Simulation summary

AM05+U gives Cd4ZnS4Te (space group I-4m2) a reciprocal of the direction-averaged inverse hole effective mass of 0.539 mₑ.
MACE-MPA-0 (machine-learned potential) predicts that BaCaAgBi (space group F-43m) (remark: without LO-TO splitting) has a highest-frequency Γ mode without LO–TO splitting of 116 cm^-1.
r²SCAN+D3(BJ) predicts that NbSnS2Se2 (space group P-1) has a cell length a of 3.616 Å, a lattice parameter b of 6.553 Å, a c-axis length of 6.947 Å, a ρ of 5.137 g/cm3, an average nearest-neighbor distance ⟨d_NN⟩ of 2.533 Å and a Nb–neighbour distance averaged over the 6 closest atoms of 2.563 Å.
LDA gives MnRuZn4 (space group P4/mmm) an atomic volume of 12.7 A^3/atom.
PBEsol predicts that half-Heusler TaPtGa has an effective mass of electrons of 0.19 mₑ.
PET-OMat-S (machine-learned potential) predicts that Sr2Zn3Ge (space group Pmm2) has a shear modulus (VRH average) of 20.01 GPa, a Young's modulus (Voigt–Reuss–Hill average) of 50.79 GPa, a Poisson's ratio (Voigt–Reuss–Hill average) of 0.269, a longitudinal wave speed c_L in a polycrystal of 3.647 km/s, a transverse wave speed c_T in a polycrystalline solid of 2.049 km/s and an elastic-constant Debye temperature T_D of 229.8 K.
r²SCAN predicts that InGa5ScP7 (space group R3m) has a formation energy from the elements of -0.56 eV atom⁻¹.
MACE-MPA-0 (machine-learned potential) predicts that ZrGaAl2 (space group I4/mmm) has a lowest zone-centre optic mode frequency (negative when imaginary) of 72.22 cm^-1.
HSE06 gives KIrSe2 (space group R3m) an atomic volume of 23.0 A^3/atom.
PET-OMat-S (machine-learned potential) predicts that CuAgHgSnSe4 (space group I-4) has an atomic volume of 27.2 A^3/atom.
r²SCAN predicts that SrTa2Si2C (space group P4/mmm) has a computed band gap E_g of 0.00 eV.
TM predicts that MgYRh4 (space group F-43m) has a formation energy from the elements of -0.46 eV atom⁻¹.